According to PBEsol+DMFT, Br_Se (next to 2 Au and 1 Mn) in AuMnSe₄ (No. 10) (6.25% Br-doped) has a max. long-lived d moment (PM state) of 2.557 μB and a highest instantaneous on-site magnetic moment of the d electrons of 2.918 μB. At the DFT-r2SCAN level, PdNb₂ (100) (No. 69) (t_film = 9.0 Å) shows a work function φ of 3.83 eV. According to MACE-MPA-0 (machine-learned potential), GaZnCa₆ (No. 139) has a bulk modulus of 22 GPa. According to DFT (LDA), a nanosheet of NbSe₅ (No. 63) (3 layers thick) (remark: doubtful) has a work function φ of 4.53 eV.